Calculated properties

Within r²SCAN+rVV10, Al2AuCuTe4 [I-4, no. 82] is found to have a K0 of 59 GPa.